DFT results

We ran r2SCAN on RaBe2Si2O7 (space group Pmn21) and found that its energy offset between the first and second valence bands is 0.00 eV. We ran r2SCAN on C2LaNaO6 (space group Pmc21) and found that its energy offset between the first and second valence bands is 0.00 eV.